Computed values

HSE predicts that La2Ru2Ga2C(010) surface (C2/m) (10.6 Å film) has a theoretical band gap Eg of 0.00 eV.

GGA-PBEsol gives Ta2WMn(110) surface (Fm-3m) (8.8 Å film) a theoretical band gap Eg of 0.00 eV.

r2SCAN+D4 gives Cs2Rb2OAt2(100) surface (I4/mmm) (11.3 Å film) a theoretical band gap Eg of 1.36 eV.

LDA gives VB3(11-20) surface (R-3m) (7.3 Å film) a theoretical band gap Eg of 0.00 eV.